Computed values

Experiment gives Si (phase not stated) an electron mass of 0.19 m_e (light electrons (smaller of two masses)). Calculations on 2H-silicon with sX-LDA yield an electron effective mass m* of 0.26 m_0.
Calculations on orthorhombic In4GaScN6 (#25) with r2SCAN meta-GGA yield an electron effective mass m* of 0.14 m_0.
With r2SCAN meta-GGA, we obtain for hexagonal MgNi2Te3 (#182) ((0001)-plane biaxial strain: -1.6%) an out-of-plane strain normal to (0001) of 2.210 %.
Calculations on orthorhombic BaSBr (#71) with HSE06 hybrid DFT yield a length of lattice vector a of 4.510 Å, a b-axis length of 6.259 Å, a unit-cell parameter c of 15.16 Å, a mass per unit volume of 3.870 g/cm³ and a mean nearest-neighbour distance of 2.863 Å.
Experiment gives Ag2Al (Mg type (hP2), P63/mmc) a density of 8.12 g/cm³. With r2SCAN meta-GGA, we obtain for Ag2Al (Pmmn) a length of lattice vector a of 2.968 Å, a b-axis length of 3.961 Å, a unit-cell parameter c of 8.509 Å, a mass per unit volume of 8.058 g/cm³, a mean nearest-neighbour distance of 2.746 Å and a minimum distance from Al to its nearest neighbors of 2.733 Å.
Calculations on trigonal ordered Si0.5Ge0.5C (#156) (under 4 GPa pressure) with r2SCAN meta-GGA yield a hole effective mass (harmonic mean over directions) of 0.558 m_0.
Calculations on monoclinic SrWO4 (strontium tungstate) (#13) with DFT (PBEsol) (remark: doubtful) yield an electron effective mass m* of 2.44 m_0.
Calculations on Cu2CoI4 (Fmm2) with HLE16 yield a net spin moment of 0.00 Bohr magnetons per atom.
Calculations on orthorhombic Zn3STe2 (#21) ((001)-plane biaxial strain: -2.25%) with HSEsol yield a theoretical Eg^dir of 1.113 eV.
Calculations on monoclinic Sr4Ni3PtIn4 (#6) with DFT (PBEsol) yield a theoretical band gap Eg of 0.00 eV.
Calculations on orthorhombic CaV2Se4 (#62) with optB88-vdW yield a spin polarisation near the Fermi level of 99.24 % and a maximum spin magnetic moment on a single atom of 2.173 μB.
With rVV10, we obtain for monoclinic C38H22 (#14) (under 0.5 GPa pressure) (remark: doubtful: two programs disagree under rVV10) an electron effective mass m* of 2.88 m_0.